Simulation summary

Compound	Space group	Theory	Energy above hull [meV/atom]	Density [g/cm³]
brannerite-type V₂CuO₆	C2/m, #12	r2SCAN+U	1	4.38